Computed values

r²SCAN+rVV10 gives diffusion of the Al self-interstitial along the coincidence interface of Al3Sc(111) with two sheets of graphene (matched at 3:16 surface cells, rotated by 30°, graphene strained by 1.8% and 1.8%) (remark: the same calculation in r2SCAN missed its lab check; an idealized interface) a segregation energy from the same defect in bulk Al3Sc (negative if bound) of -2.72 eV.
GGA-PBEsol gives diffusion of the Al vacancy along the Σ11 (113)[1-10] symmetric tilt grain boundary in L12 Al3Sc (remark: not checked against measurements) a segregation energy from the same defect in bulk Al3Sc (negative if bound) of 0.04 eV.
GGA-PBEsol gives diffusion of the Sc self-interstitial along the coincidence interface of Al3Sc(111) with N-terminated TiN(111) (matched at 1:4 surface cells, rotated by 0°, TiN strained by -3.4% and -3.4%) (remark: the same calculation in r2SCAN missed its lab check; an idealized interface; the defect's lowest form includes an antisite, and might come apart) a segregation energy from the same defect in bulk Al3Sc (negative if bound) of -1.95 eV.
r²SCAN gives diffusion of the Al self-interstitial along the coincidence interface of Al3Sc(111) with O-terminated α-quartz SiO2(0001) (matched at 3:4 surface cells, rotated by 30°, SiO2 strained by 1.7% and 1.7%) (remark: this method missed its lab check; an idealized interface; a lower structure may exist) a segregation energy from the same defect in bulk Al3Sc (negative if bound) of -2.75 eV.